DFT results

EuMg3SiN4 (I41/a), 151Eu Mössbauer parameters | r²SCAN | Eu isomer shift δ (vs. EuF3) -11.2 mm/s | e²qQ for Eu 21.63 mm/s | Eu-site Vzz 17.2 ×10²¹ V/m² | EFG asymmetry parameter η at the Eu site 0.82
EuNi2Si2 (I4/mmm), 151Eu Mössbauer parameters | r²SCAN | Eu isomer shift δ (vs. EuF3) -5.6 mm/s | e²qQ for Eu -3.28 mm/s | Eu-site Vzz -2.61 ×10²¹ V/m² | EFG asymmetry parameter η at the Eu site 0.06
Sm2EuBeO5 (P21/c), 151Eu Mössbauer spectrum | r²SCAN | Eu isomer shift δ (vs. EuF3) -11.9 mm/s | e²qQ for Eu 11.32 mm/s | Eu-site Vzz 9.00 ×10²¹ V/m² | EFG asymmetry parameter η at the Eu site 0.20
Na2EuP4O12 (P4/nbm), 151Eu Mössbauer spectrum | r²SCAN | Eu isomer shift δ (vs. EuF3) -14.8 mm/s | e²qQ for Eu 5.29 mm/s | Eu-site Vzz 4.21 ×10²¹ V/m² | EFG asymmetry parameter η at the Eu site 0.00
EuThF6 (Cmme), 151Eu Mössbauer parameters | r²SCAN | Eu isomer shift δ (vs. EuF3) -15.6 mm/s | e²qQ for Eu 8.64 mm/s | Eu-site Vzz 6.87 ×10²¹ V/m² | EFG asymmetry parameter η at the Eu site 0.46
PbFCl-type EuBrF, 151Eu Mössbauer parameters | r²SCAN | Eu isomer shift δ (vs. EuF3) -14.7 mm/s | e²qQ for Eu 6.47 mm/s | Eu-site Vzz 5.15 ×10²¹ V/m² | EFG asymmetry parameter η at the Eu site 0.00
Eu2(CN2)Cl2 (C2/m), 151Eu Mössbauer parameters | r²SCAN | Eu isomer shift δ (vs. EuF3) -13.4 mm/s | e²qQ for Eu 6.09 mm/s | Eu-site Vzz 4.84 ×10²¹ V/m² | EFG asymmetry parameter η at the Eu site 0.41
Eu3Ni4Ga4 (I-43m), 151Eu Mössbauer parameters | r²SCAN | Eu isomer shift δ (vs. EuF3) -6.8 mm/s | e²qQ for Eu -32.36 mm/s | Eu-site Vzz -25.7 ×10²¹ V/m²